We ran TASK on a C vacancy near the interface of SiO2 on the polar faces of 4H-SiC (model 3) (1.2 Å into the 4H-SiC from interface 1, the Si face, (0001), of 4H-SiC against SiO2, at a site bonded to 4 Si) (remark: one site in one model; not converged with the cell's size; the same calculation in HSE06 missed its lab check) and found that its U_eff (q = -1) is -0.02 eV.